Co<sub>3</sub>Pt<sub>2</sub>Fe<sub>3</sub> (R-3m) by HSE06 -> magnetic moment per atom 2.10 μB per atom
CuCo<sub>7</sub> (P-6m2) by r²SCAN -> magnetic moment per atom 1.56 μB per atom
TaW3Co8 (P-4m2) by LDA -> magnetic moment per atom 0.00 μB per atom
Fe<sub>6</sub>GaIn (P4/mmm), in the Fe<sub>6</sub>GaAl lattice by PBEsol -> magnetic moment per atom 1.69 μB per atom